Computed values

We ran r2SCAN on Fe7Sn in Im-3m and found that its E_form is 0.1 eV/atom. When Si4O7S2 in C2 is calculated with r2SCAN, the calculated band-gap energy is 2.4 eV. We ran r2SCAN on InBO2 in R-3c and found that its E_form is -1.8 eV/atom. We ran r2SCAN on Ge2Si in P4_2/ncm and found that its donor level depth E_C − E_D (hydrogenic model) is 16.0 meV, its a_B* of a hydrogen-like donor is 33.6 angstrom and its static permittivity ε_s in the screened Coulomb potential of a point charge is 13.3. When Ba2SnWO6 in P2_1/c is calculated with r2SCAN, the volumetric mass density is 6.89 g/cm³, the decomposition energy ΔE_d (compound minus competing phases) is 136 meV per atom and the cohesive energy is 5.76 eV/atom. When BeSiAs2 in P-4m2 is calculated with HSE06, the calculated min. direct gap is 1.59 eV, the calculated E_gap with SO coupling is 1.20 eV, the volumetric mass density is 4.13 g/cm³ and the decomposition energy ΔE_d (compound minus competing phases) is 7 meV per atom. When the (0001) surface of NaPa3P4 in R-3m is calculated with r2SCAN, the surface energy per unit area is 0.6 J/m2. When Ra2ScPaO6 in Fm-3m is calculated with r2SCAN, the volumetric mass density is 8.49 g/cm³, the decomposition energy ΔE_d (compound minus competing phases) is -87 meV per atom and the cohesive energy is 6.60 eV/atom.